DFT results

Formula & Symmetry & Functional & Formation energy per atom [eV/atom] & experimental value \\
\hline
BaPbF$_6$ & R$\bar{3}$m & r2SCAN & -2.95 & - \\
KSb(PO$_4$)$_2$ & R$\bar{3}$ & r2SCAN & -2.17 & - \\
alpha-YSF & - & r2SCAN & -3.35 & - \\
CuAl$_3$P$_2$Se$_2$ & P$\bar{4}$m2 & HSE06 & -0.77 & - \\
Ba4CoTa2NbO12 & R-3m & r2SCAN & -3.06 & - \\
CaPb$_2$ZnTe$_2$O$_{12}$ & P$\bar{3}$ & r2SCAN+rVV10 & -1.43 & - \\
Cs$_2$TiTe$_3$ & C2/m & r2SCAN+rVV10 & -1.13 & - \\
inverse spinel NiAl$_2$O$_4$ & P4$_1$22 & r2SCAN+U & -2.79 & NiAl2O4 (Fd-3m): formation enthalpy -1915.9 kJ/mol (298 K) \\